Calculated properties

r²SCAN ΔSCF on HSE06 geometries predicts that an O atom (bonded to 4 Hf at 2.03 to 2.77 Å; 2.6 Å from the defect's centre; 1.1 Å into the amorphous HfO2 from the SiO2/HfO2 interface nearest the channel's upper face) at an O vacancy (charge 0; 1.5 Å into the amorphous HfO2 from the SiO2/HfO2 interface nearest the channel's upper face) in a stack of HfO2-on-SiO2 dielectric stack on the (110) surface of silicon (remark: atoms' shifts narrowly missed their lab check; one small model of the interface) has a core-level O 1s binding-energy shift (relative to the same atom without the defect) of 0.09 eV. PBEsol on r²SCAN geometries predicts that rhenium substituting for silicon (Re_Si) in orthorhombic IrSi in Pnma, #62 (chemical-potential range limited by precipitation of the pure elements or by vacancies forming spontaneously, without other compounds as competing phases) (remark: not checked against measurements) has a solution energy (Ir-rich, Re from bulk Re) of 1.99 eV and a solution energy (Si-rich, Re from bulk Re) of 3.44 eV.